First-principles data

At the r2SCAN level, an extra Mo atom in amorphous ZrSiO4 (charge +2, mean over cells) (remark: not checked against measurements; a learned potential made the glass) shows a migration energy barrier to a distance of 10 Å, referenced to the lowest site of 2.50 eV.
At the DD-PBE0 on r²SCAN geometries level, a single interstitial Ru atom in a-La₂O₃ (charge state q = +2, arithmetic mean over cells) (remark: not checked against measurements; a learned potential made the glass; a lower path may be missing; may be too low, as a lower state was found; a saddle is unconfirmed; the glass settles at the lowest site, which raises the barrier) shows a migration energy barrier to a distance of 10 Å, referenced to the lowest site of 4.32 eV.
According to DD-PBE0 on r²SCAN geometries, an interstitial Bi impurity in hydrogenated silicon nitride dielectric (amorphous SiN:H, [H] = 20 at.%) (charge state q = 0, arithmetic mean over cells) (remark: not checked against measurements; the glass is a bond-switching model; a lower path may be missing; charge or spin leaves the guest in some cells; an electronic state is unsure) has a migration energy barrier to a distance of 10 Å, referenced to the lowest site of 4.30 eV.
According to HSE06 on r²SCAN geometries, an extra La atom in amorphous WO3 (charge +3, mean over cells) (remark: not checked against measurements; a learned potential made the glass; may be too low, as a lower state was found; a lower path may be missing) has a migration energy barrier to a distance of 10 Å, referenced to the lowest site of 2.26 eV.